First-principles data

Crystal  Symmetry  Method  Remark  Result  experiment
monoclinic MgCdZn2O4  Cm  MACE-MPA-0 (machine-learned potential)  -  Hill shear modulus 31.39 GPa; Young's modulus E in the Hill approximation 85.79 GPa  -
CSi3  P-4m2  MACE-MPA-0 (machine-learned potential)  doubtful: it relaxed to a cell whose proportions differ from the given one's by over 8%  Hill shear modulus 48.41 GPa; Young's modulus E in the Hill approximation 126.7 GPa; C11 167.6 GPa; C12 61.08 GPa; C13 91.22 GPa; C33 177.1 GPa  -
SnGeO4  Cmmm  r2SCAN  -  Hill shear modulus 118.9 GPa; Young's modulus E in the Hill approximation 304.3 GPa; Poisson's ratio (Voigt–Reuss–Hill average) 0.280; polycrystalline P-wave velocity 7.680 km s⁻¹; vt (polycrystal) 4.246 km s⁻¹  -
monoclinic ZrWAl6  C2/m  SevenNet-l3i5 (machine-learned potential)  -  Hill shear modulus 37.23 GPa; Young's modulus E in the Hill approximation 101.8 GPa; Poisson's ratio (Voigt–Reuss–Hill average) 0.367; polycrystalline P-wave velocity 5.631 km s⁻¹; vt (polycrystal) 2.577 km s⁻¹; Debye temperature (elastic) 341.9 K  -
cubic CdTe  -  LDA+U  -  Hill shear modulus 15.01 GPa; Young's modulus E in the Hill approximation 40.63 GPa; C11 58.26 GPa; C12 40.01 GPa; C44 20.96 GPa  shear modulus = 14 GPa (polycrystal, 298 K), Young's modulus = 38.4 GPa, C11 = 53.3 GPa (single crystal, 293 K, ultrasonic), C12 = 36.5 GPa (single crystal, 293 K, ultrasonic), C44 = 19.9 GPa (cubic, single crystal)
orthorhombic W2MoSi6  C222  AM05  -  Hill shear modulus 165.9 GPa; Young's modulus E in the Hill approximation 404.8 GPa; Poisson's ratio (Voigt–Reuss–Hill average) 0.220; polycrystalline P-wave velocity 7.224 km s⁻¹; vt (polycrystal) 4.329 km s⁻¹; Debye temperature (elastic) 603.7 K  -
trigonal MgCdZnO3  P3m1  PBEsol  -  Hill shear modulus 28.95 GPa; Young's modulus E in the Hill approximation 80.35 GPa; C11 164.4 GPa; C12 89.71 GPa; C13 87.95 GPa  -
orthorhombic AgTaO3  Cmcm  PBE  -  Hill shear modulus 12.39 GPa; Young's modulus E in the Hill approximation 34.80 GPa; Poisson's ratio (Voigt–Reuss–Hill average) 0.405; polycrystalline P-wave velocity 3.511 km s⁻¹; vt (polycrystal) 1.404 km s⁻¹  -
monoclinic Zn2GeSiN4  Pc  PET-OMat-S (machine-learned potential)  -  Hill shear modulus 104.9 GPa; Young's modulus E in the Hill approximation 262.5 GPa  -
cubic Li3P  Fm-3m  PBE  -  Hill shear modulus 37.78 GPa; Young's modulus E in the Hill approximation 88.50 GPa; C11 67.33 GPa; C12 33.64 GPa; C44 64.30 GPa  -
tetragonal Fe2Co3Pt7Ni2  P4mm  EAM (force field)  -  Hill shear modulus 60.47 GPa; Young's modulus E in the Hill approximation 166.3 GPa; C11 325.1 GPa; C12 156.3 GPa; C13 201.2 GPa; C33 239.9 GPa  -
tetragonal RhCoAl2  P4/mmm  SevenNet-0 (machine-learned potential)  -  Hill shear modulus 52.47 GPa; Young's modulus E in the Hill approximation 144.0 GPa; C11 236.1 GPa; C12 160.5 GPa; C13 167.7 GPa; C33 224.6 GPa  -
BaSrTa2O6  Amm2  MACE-MPA-0 (machine-learned potential)  -  Hill shear modulus 53.62 GPa; Young's modulus E in the Hill approximation 140.1 GPa; Poisson's ratio (Voigt–Reuss–Hill average) 0.307; polycrystalline P-wave velocity 4.850 km s⁻¹; vt (polycrystal) 2.561 km s⁻¹; Debye temperature (elastic) 354.8 K  -
trigonal NbZr2CN2  P3m1  PET-OMat-S (machine-learned potential)  -  Hill shear modulus 139.0 GPa; Young's modulus E in the Hill approximation 350.5 GPa; C11 421.3 GPa; C12 142.4 GPa; C13 171.0 GPa; C33 386.3 GPa  -
rhombohedral CdCoS2  R3m  PET-OMat-S (machine-learned potential)  -  Hill shear modulus 19.80 GPa; Young's modulus E in the Hill approximation 54.10 GPa; C11 96.70 GPa; C12 53.48 GPa; C13 48.69 GPa; C33 112.7 GPa  -
cubic RbCdBr3  Pm-3m  PBEsol  -  Hill shear modulus 12.61 GPa; Young's modulus E in the Hill approximation 33.15 GPa; C11 54.94 GPa; C12 17.12 GPa; C44 9.56 GPa  -